r2SCAN predicts that Pt5Ag [P4/mmm, tetragonal] has a ρab (phonon-limited, 300 K) of 13.87 μΩ-cm, a phonon-limited resistivity along the c axis at 300 K of 26.90 μΩ-cm, an e-ph coupling constant of 0.553 and an electronic mean free path at T = 300 K of 5.853 nm.

SCAN predicts that Cr2CaAs2 [P-3m1, trigonal] (remark: not the ground state) has an electronic density of states near the Fermi level (within about 0.2 eV) of 0.254 states/eV per atom, a spin polarisation near the Fermi level of 99.86 % and a maximum spin magnetic moment on a single atom of 3.873 μ_B.